Calculated properties

monoclinic ordered Ba1.5Sr1.25Ca0.25Mg (C2/m), (010) biaxial strain, ε = -1%
functional: r²SCAN
D(E) averaged from about 0.4 eV below to about 0.4 eV above EF: 1.157 states/eV per atom
direction-averaged in-plane stress σip (positive for tension): -0.214 GPa